[RPBE + dilute-defect thermodynamics with r2SCAN vibrations] Al3Hf (I4/mmm), V(Al), D0_22 structure, Wyckoff multiplicity 4, site symmetry -4m2 (remark: the same calculation in r2SCAN missed its lab check on diffusion in compounds): lg c_d at thermal equilibrium, 400 °C, stoichiometric material, c_d per lattice site = -17.5, log10 c_eq (per lattice site) at 400 °C, Al-rich by 0.2 at.% = -20.1, log10 c_eq (per lattice site) at 400 °C, Hf-rich by 0.2 at.% = -16.1
[r2SCAN+rVV10] methylated amorphous SiO2 with 2.8 Si-CH3/nm² and 1.4 OH/nm² (model of SiOCH), RuO4 adsorbed on a full inhibitor layer of HCOOH (bound by HCOOH + OH* → CHO2* + H2O; 1.4 per nm²), less one molecule per cell,, 1.45 nm² surface unit cell (remark: one patch of a glass that a learned potential made; the slab may have a lower form): minimum interatomic distance between O of the adsorbed molecule and C of the inhibitor layer = 2.84 Å, Ru height of the precursor above the pristine layer's top heavy atom = -0.8 Å, total Bader charge of the adsorbed molecule = -0.04 e